Computed values

According to GGA-PBE, Li4Tl3GaSe8 (space group R3m) has a density of 5.144 g/cm³, a mean distance to the nearest neighbour of 2.510 Å, a lattice constant a of 8.478 Å, a lattice constant c of 20.88 Å and a mean distance from the Tl site to its 4 nearest neighbours of 2.746 Å.
At the r²SCAN level, InB2As3 (space group P3m1) shows a density of 5.399 g/cm³, a mean distance to the nearest neighbour of 2.160 Å, a lattice constant a of 3.289 Å, a lattice constant c of 11.86 Å and a mean distance from the In site to its 4 nearest neighbours of 3.165 Å.
According to GGA-PBE, IrCoSi4 (iridium cobalt silicide) (space group R-3m, no. 166) has a density of 7.087 g/cm³, a mean distance to the nearest neighbour of 2.334 Å, a lattice constant a of 3.885 Å, a lattice constant c of 19.55 Å and a mean distance from the Ir site to its 8 nearest neighbours of 2.466 Å.
At the GGA-PBEsol level, Mg3Cd2O5 (magnesium cadmium oxide) (space group R-3m, no. 166) shows a density of 5.797 g/cm³, a mean distance to the nearest neighbour of 2.171 Å, a lattice constant a of 3.106 Å, a lattice constant c of 38.85 Å and a mean distance from the Cd site to its 6 nearest neighbours of 2.335 Å.
According to GGA-PBEsol, Zn3O4 (zinc oxide) (space group Fd-3m, no. 227) has a density of 5.817 g/cm³, a mean distance to the nearest neighbour of 1.968 Å, a lattice constant a of 8.407 Å and a mean distance from the Zn site to its first shell of neighbours of 2.011 Å.
At the GGA-PBE level, BiSbSe3 (space group Cc, no. 9) shows a density of 6.181 g/cm³, a mean distance to the nearest neighbour of 2.717 Å, a lattice constant a of 10.87 Å, a lattice constant b of 7.972 Å, a lattice constant c of 7.314 Å and a β of the conventional cell of 105.7 °.
At the GGA-PBEsol level, K2TaBiO6 (potassium tantalum bismuth oxide) (space group Amm2, no. 38) shows a density of 6.851 g/cm³, a mean distance to the nearest neighbour of 2.154 Å, a lattice constant a of 8.156 Å, a lattice constant b of 5.787 Å, a lattice constant c of 5.795 Å and a mean distance from the Bi site to its 6 nearest neighbours of 2.074 Å.
According to GGA-PBE, AgInSn (space group F-43m) has a density of 7.015 g/cm³, a mean distance to the nearest neighbour of 2.972 Å, a lattice constant a of 6.863 Å and a mean distance from the Ag site to its 4 nearest neighbours of 2.972 Å.